Calculated properties

WC-type HfS by r2SCAN meta-GGA => density 10.22 g/cm³, energy above competing phases -152 meV/atom, states at Fermi level 0.055 per eV per atom
PdRhO$_2$ delafossite by HSE06 hybrid DFT => density 8.42 g/cm³, energy above competing phases -62 meV/atom
Cs6SiS4 in P63mc by r2SCAN+rVV10 => density 3.79 g/cm³, energy above competing phases 172 meV/atom, cohesive energy 3.09 eV/atom, states at Fermi level 0.26 per eV per atom
ScSiH in Cmcm by r2SCAN meta-GGA => density 3.29 g/cm³, energy above competing phases 23 meV/atom, cohesive energy 4.32 eV/atom, states at Fermi level 0.17 per eV per atom